{"formula": "LaAlO3 in its perovskite form", "case": "stress-free, space group Imma, pseudocubic axes a ≤ b ≤ c, single domain at 0 K and fixed strain", "xc": "DFT (PBEsol)", "remark": "not checked against measurements", "permittivity between fields of ±1 MV/cm (along b)": 27.0, "polarization induced by 1 MV/cm (along b) [μC/cm²]": 2.31, "energy density stored at 1 MV/cm (along b) [J/cm³]": 1.15}
{"formula": "Si0.5Ge0.5(100)-(2×1), with one Cl on each dimer atom", "case": "etch step (*Si)SiCl3 + HCl(g) → *SiH + SiCl4(g) (HCl breaking the last Si-Si back bond; once the site has reacted with 2 HCl), 1.22 nm² cell", "xc": "HSE06-D3(BJ)//r2SCAN+rVV10", "remark": "r2SCAN+rVV10 missed its lab check on barriers; a higher saddle may lie on the way; a lower path may exist; includes the strain of a crowded layer; one random arrangement of the alloy", "activation barrier (from the adsorbed state) [eV]": 1.98, "transition-state energy (relative to the separated reactants) [eV]": 1.80, "reverse barrier (from the adsorbed products) [eV]": 3.58, "overall barrier (largest rise from any state to a later one, desorption included) [eV]": 1.98}
{"formula": "hydroxylated m-ZrO2(-111) with 4.5 bridging OH/nm²", "case": "H2O adsorbed on a full inhibitor layer of acetic acid (bound by AcOH + OH* → C2H3O2* + H2O; 4.5 per nm²), surface cell area 1.33 nm², p = 10 Pa", "xc": "transition-state theory on ωB97M-V//r2SCAN+rVV10", "remark": "r2SCAN+rVV10 missed its lab check on layers' densities and losses", "log10 of the equilibrium fractional coverage by the intact molecule, ignoring reactions (250 °C)": -0.9}
{"formula": "cyclo[C(CHCH)CHCHCHCHCH] adsorbed on Ru(10-11)", "xc": "RPBE//rev-vdW-DF2", "remark": "the same calculation in rev-vdW-DF2 missed its lab check", "formation energy (against CH4(g) and H2(g)) [eV]": 8.46}
{"formula": "aqueous [In(NH2OH)(OH)(H2O)4]²⁺", "case": "octahedral, singlet, ligand bound by 1 O on N, protonated at amine N; ligand, in any protonation state: hydroxylamine", "xc": "B3LYP-D4/C-PCM with 12 explicit outer waters", "mean bond length from In to the ligand's O on N [Å]": 2.200, "mean bond length from In to hydroxide [Å]": 2.100, "mean bond length from In to water [Å]": 2.227, "number of hydrogen bonds donated to the outer waters": 10, "number of hydrogen bonds accepted from the outer waters": 2}
{"formula": "gas-phase reaction Zr(NHtBu)4 → Zr(NHtBu)3 + NHtBu", "xc": "r2SCAN-D4//PBE0-D3(BJ)", "remark": "not checked against measurements", "bond dissociation enthalpy at 298 K [kJ/mol]": 360.1}
{"formula": "Br_Al defect 2.5 Å beneath the Al/Sc-terminated (111) surface of Al3Sc", "xc": "r2SCAN+rVV10 on rescaled rev-vdW-DF2 geometries", "remark": "the same calculation in rev-vdW-DF2 missed its lab check on pure metals; metastable, as the impurity lies over 1 eV lower away from the site", "substitution energy (Br taken from gaseous HBr minus ½ H2, Al returned to solid Al) [eV]": 1.53, "segregation energy (from the like site 4.9 Å deep, negative if this site is favored) [eV]": -0.43}
{"formula": "BCl3 + HI → BCl2I + HCl (gas-phase protonolysis)", "xc": "ωB97X-D3(BJ)", "B-Cl distance (reacting bond in the first reactant) [Å]": 1.74, "B-Cl Mayer bond order (reacting bond in the first reactant)": 1.33, "Hirshfeld charge on the B in the first reactant [e]": 0.16, "H-I distance (reacting bond in the second reactant) [Å]": 1.61, "H-I Mayer bond order (reacting bond in the second reactant)": 0.99}
{"formula": "isolated neutral Ne–Hf atom pair", "case": "state: lowest found, energy reference: free atoms", "xc": "scalar-relativistic CCSD(T)", "remark": "not checked against measurements; lacks spin-orbit coupling, which matters here; less sure, as one determinant describes the pair poorly", "interaction energy (0.8 Å apart) [eV]": 190.6, "interaction energy (0.9 Å apart) [eV]": 118.0}
{"formula": "cubic In2O3", "case": "In vacancy, charge +2, spin 3/2, on the In site with 6 O at a mean 2.19 Å, about C2 symmetry, nucleus: In with 6 O at 2.15 to 2.24 Å, 4.79 Å from the atom with the most spin", "xc": "HSE06 hybrid DFT", "remark": "a lower, rearranged state exists; the state is in doubt; the ground state is unsure", "net spin on the atom (in its Voronoi cell) [electrons]": 0.000, "net s spin on the atom (in its PAW sphere) [electrons]": -0.001}
{"formula": "Cp adsorbed on Hf/N-terminated HfN(100)", "xc": "RPBE//rev-vdW-DF2", "remark": "the same calculation in rev-vdW-DF2 missed its lab check; the program warned about an electronic state", "formation energy (against CH4(g) and H2(g)) [eV]": 5.58}
{"formula": "(Ca, Ti)-codoped w-AlN with Ca on 16.7% and Ti on 16.7% of cation sites", "case": "(0001) growth plane, 0% biaxial strain, disorder represented by a single quasi-random Al32Ca8Ti8N48 supercell", "xc": "DFT (PBEsol)", "remark": "not checked against measurements", "longitudinal sound speed along c at open circuit [km/s]": 8.57}